DFT results

Sr₃MgTa₂O₉ (strontium magnesium tantalate) (space group P-3m1) was studied in r²SCAN, where its Ta–O nearest-neighbor distance equals 1.91 Å, its Mg–O nearest-neighbor distance equals 2.04 Å and its Sr–O nearest-neighbor distance equals 2.82 Å.

Within r²SCAN, Ba₃BO₃As (space group P6₃/mmc) is found to have a B–O nearest-neighbor distance of 1.39 Å, a Ba–O nearest-neighbor distance of 2.74 Å and a Ba–As nearest-neighbor distance of 3.48 Å.

Within r2SCAN+rVV10, TiScTe₄ (space group P2/m) is found to have a Ti–Te nearest-neighbor distance of 2.78 Å and a Sc–Te nearest-neighbor distance of 2.87 Å.

In₂Ag₉Ca (space group R-3m) was studied in r²SCAN, where its Ag–Ag nearest-neighbor distance equals 2.75 Å, its Ag–In nearest-neighbor distance equals 3.18 Å and its Ca–Ag nearest-neighbor distance equals 3.22 Å.